crystal  case  method  result
second TS of F⁻-induced Ge–Si bond scission in aqueous GeHF₂-SiH₃ (a molecular model of SiGe)  3 further explicit waters, etchant at 1 mol/L, associative path; at this point: Ge-O forms  B3LYP-D4/C-PCM  Ge-Si distance (bond to the leaving group) 2.402 Å; magnitude of the imaginary frequency 48 cm-1; Ge-O distance (forming bond) 2.529 Å; angle between the forming bond and the bond to the leaving group 79 degrees
second transition state in the aqueous oxidation of the Ge-Si bond of GeH2(OH)-SiH3 (a cluster model of SiGe) by H2O2  3 further explicit waters, etchant at 1 mol/L, multistep oxidation; at this point: Ge-O forms, Ge-Si breaks, O-O breaks and 2 H transfers  B3LYP-D4/C-PCM  Ge-Si distance (bond to the leaving group) 2.754 Å; magnitude of the imaginary frequency 320 cm-1; Ge-O distance (forming bond) 2.649 Å; angle between the forming bond and the bond to the leaving group 37 degrees
GeH(SiH₃)F-SiH₃ cluster model of SiGe in the second intermediate state of germanium–silicon bond scission by OH⁻ in water  3 further explicit waters, etchant at 1 mol/L, associative path; at this point: with the bond broken and a new group on the center  B3LYP-D4/C-PCM  Ge-Si distance (bond to the leaving group) 4.925 Å
gaseous Ge(SiCl3)Cl3⁺  doublet, cation of: trichloro(trichlorosilyl)germane  ωB97X-D3(BJ)  Ge-Si distance 2.653 Å; Ge-Cl distance (center to ligand) 2.079 Å; Cl-Ge-Cl angle 116 degrees; Cl-Ge-Si angle 102 degrees